Calculations on Hf3ZnAl2 (P4/mmm, #123) with DFT-PBEsol yield a C33 of 150.1 GPa, a C44 of 95.48 GPa, a ħω_p (directional average) of 4.840 eV, a basal-plane Drude plasma energy ħω_p of 5.369 eV, a free-carrier plasma energy in the c direction of 3.551 eV and an orientationally averaged ρλ figure of merit of 10.19 10⁻¹⁶ Ω m².
Calculations on Ge3Si2C (I-4m2, #119) with DFT (LDA) yield a C33 of 175.6 GPa, a C44 of 78.13 GPa, a Poisson's ratio from the Hill-averaged bulk and shear moduli of 0.227, a calculated Vickers hardness (empirical relation) of 9.819 GPa, a longitudinal sound velocity v_l (polycrystalline) of 6.439 km s⁻¹ and a transverse elastic wave velocity in the polycrystal of 3.827 km s⁻¹.
With DFT-PBEsol, we obtain for Zr3PdZn2 (P4mm) a C33 of 152.9 GPa, a C44 of 70.33 GPa, a ħω_p (directional average) of 3.171 eV, a basal-plane Drude plasma energy ħω_p of 3.499 eV, a free-carrier plasma energy in the c direction of 2.383 eV and an orientationally averaged ρλ figure of merit of 17.83 10⁻¹⁶ Ω m².
Calculations on In2Ga2N3As (P3m1) with DFT-PBEsol yield a C33 of 216.5 GPa, a C44 of 36.03 GPa, a Poisson's ratio from the Hill-averaged bulk and shear moduli of 0.324, a longitudinal sound velocity v_l (polycrystalline) of 5.289 km s⁻¹, a transverse elastic wave velocity in the polycrystal of 2.701 km s⁻¹ and a Debye temperature (elastic) of 357.7 K.
With DFT-PBEsol, we obtain for Mg2ScCu (P4mm, #99) a C33 of 67.82 GPa, a C44 of 47.32 GPa, a ħω_p (directional average) of 5.335 eV, a basal-plane Drude plasma energy ħω_p of 5.398 eV, a free-carrier plasma energy in the c direction of 5.206 eV and an orientationally averaged ρλ figure of merit of 11.39 10⁻¹⁶ Ω m².
Calculations on CoAl4 (I4/m, #87) with DFT-PBEsol yield a C33 of 199.1 GPa, a C44 of 30.01 GPa, a Poisson's ratio from the Hill-averaged bulk and shear moduli of 0.343, a longitudinal sound velocity v_l (polycrystalline) of 6.696 km s⁻¹, a transverse elastic wave velocity in the polycrystal of 3.275 km s⁻¹ and a Debye temperature (elastic) of 455.6 K.
With DFT-PBEsol, we obtain for Ti4InC2As (P-6m2, #187) a C33 of 272.8 GPa, a C44 of 112.9 GPa, a Poisson's ratio from the Hill-averaged bulk and shear moduli of 0.273, a longitudinal sound velocity v_l (polycrystalline) of 6.601 km s⁻¹, a transverse elastic wave velocity in the polycrystal of 3.691 km s⁻¹ and a Debye temperature (elastic) of 509.8 K.
Calculations on Cu5SnSi (P4/mmm, #123) with DFT-PBEsol yield a C33 of 196.1 GPa, a C44 of 58.45 GPa, a Poisson's ratio from the Hill-averaged bulk and shear moduli of 0.342, a longitudinal sound velocity v_l (polycrystalline) of 4.943 km s⁻¹, a transverse elastic wave velocity in the polycrystal of 2.423 km s⁻¹ and a Debye temperature (elastic) of 338.8 K.